{"formula": "LuSeO3Cl (010) surface", "sg": "Pnma", "case": "10.2 Å film", "xc": "r²SCAN", "calculated lowest direct band-gap energy E_dir [eV]": 4.707}
{"formula": "IrV9 (100) surface", "sg": "C2/m", "case": "12.0 Å film", "xc": "HSE06", "density of states within about 0.2 eV of the Fermi energy [states/eV per atom]": 0.856}
{"formula": "Zn3NiY", "sg": "P2_1/m", "xc": "PBEsol+DMFT", "largest screened d-shell local moment in the paramagnetic phase [Bohr magnetons]": 0.045, "highest instantaneous on-site magnetic moment of the d electrons [Bohr magnetons]": 0.918, "mass enhancement m*/m": 1.069}
{"formula": "Sn3PbTe4", "sg": "Cmmm", "case": "As(Te) defect (next to 2 Pb and 4 Sn), 1 in 16", "xc": "r²SCAN+SOC", "remark": "doubtful: it includes the strain energy of another functional's geometry", "substitution energy [eV]": 0.77}
{"formula": "In6Ag3Au3Ni2Cu", "sg": "R3", "xc": "PBEsol", "density of states within about 0.4 eV of the Fermi energy [states/eV per atom]": 0.405, "ΔH_mix relative to NiAuAgIn2 (P3m1) and CuAuAgIn2 (P3m1) [meV per atom]": -2.485}
{"formula": "InTi3 (110) surface", "sg": "Fm-3m", "case": "9.3 Å film", "xc": "PBEsol", "remark": "doubtful: the cells may differ in a second way, such as a distortion that only some of them made, so their differences needn't come from the stated change", "E_vac − EF [eV]": 3.87}
{"formula": "SnAu3Sb2", "sg": "I4/mmm", "case": "neutral V(Au) defect (next to 2 Sb and 4 Sn), 30-atom cell, from the pure elements", "xc": "LDA", "remark": "doubtful: it includes the strain energy of another functional's geometry", "formation energy E_f [eV]": 0.92}
{"formula": "Sn2In3Ag2 (100) surface", "sg": "C2/m", "case": "8.3 Å film", "xc": "HSEsol+SOC", "remark": "doubtful: it includes the strain energy of another functional's geometry", "surface energy per unit area [J m-2]": 0.46}
{"formula": "Sn3Pd5Cu3", "sg": "Cm", "xc": "r²SCAN+rVV10", "remark": "doubtful: the cell and its end members may not have kept one structure", "ΔH_mix relative to Pd8Sn3 (C2/m) and Cu8Sn3 (C2/m) [meV per atom]": -44.85}
{"formula": "PtTa8 (001) surface", "sg": "Fmmm", "case": "13.6 Å film", "xc": "HSE03", "calculated band gap Eg [eV]": 0.00}
{"formula": "Hf2MnIr", "sg": "Fm-3m", "xc": "r²SCAN", "density of states within about 0.4 eV of the Fermi energy [states/eV per atom]": 0.205}
{"formula": "Ag2GeTe3", "sg": "Cc", "xc": "r²SCAN", "remark": "doubtful: the gap is so narrow that the bands may be crossed or inverted", "calculated lowest direct band-gap energy E_dir [eV]": 0.179}
{"formula": "post-perovskite sodium zinc fluoride", "case": "neutral H(i) defect, 30-atom cell", "xc": "HSE06", "calculated max. energy gap near EF [eV]": 6.024, "calculated energy gap between occupied and unoccupied states [eV]": 0.000}
{"formula": "Sn6Ni4Ca (100) surface", "sg": "I-42m", "case": "10.1 Å film", "xc": "SOGGA", "density of states within about 0.2 eV of the Fermi energy [states/eV per atom]": 0.593}
{"formula": "Mg3Cd3S2Se4", "sg": "P3m1", "case": "neutral Se interstitial, 36-atom cell, from the pure elements", "xc": "r²SCAN", "formation energy E_f [eV]": 1.57}
{"formula": "Zr7Sc", "sg": "Immm", "xc": "PET-OMAD-S (machine-learned potential)", "bulk modulus [GPa]": 81}
{"formula": "SnRe3S4Te4", "sg": "R3m", "case": "P(S) defect (next to 3 Re), 1 in 16", "xc": "PBEsol", "substitution energy [eV]": 0.77}
{"formula": "Nb2Ta3V2C7", "sg": "R3m", "xc": "PBEsol", "bulk modulus [GPa]": 326}
{"formula": "HfIrSb", "sg": "P-42m", "xc": "r²SCAN", "unit-cell parameter a [Å]": 6.413, "unit-cell edge length c [Å]": 6.233, "ρ [g cm⁻³]": 12.76, "⟨dNN⟩ [Å]": 2.735, "avg. distance from Hf to its 4 NNs [Å]": 2.738}
{"formula": "Rh6ZrGe4", "sg": "P-6m2", "xc": "PBEsol", "density of states within about 0.4 eV of the Fermi energy [states/eV per atom]": 0.474}
{"formula": "Ga5Mn2 (100) surface", "sg": "P4/mbm", "case": "4.3 Å film", "xc": "HISS", "E_vac − EF [eV]": 4.23}
{"formula": "Zn3Mo (0001) surface", "sg": "P6_3/mmc", "case": "11.1 Å film", "xc": "HSEsol", "E_vac − EF [eV]": 4.58}
{"formula": "MoZr2Ti2C5", "sg": "R3m", "case": "neutral V(C) defect (site 5 of 5), 40-atom cell", "xc": "r²SCAN+D3(BJ)", "remark": "doubtful: the average over energy may be far from the value at the Fermi level itself, and can even change the other way", "density of states within about 0.4 eV of the Fermi energy [states/eV per atom]": 0.234}
{"formula": "ReTa3Se8", "sg": "Imm2", "case": "neutral V(Se) defect (site 1 of 4), 24-atom cell", "xc": "rVV10", "density of states within about 0.4 eV of the Fermi energy [states/eV per atom]": 0.498}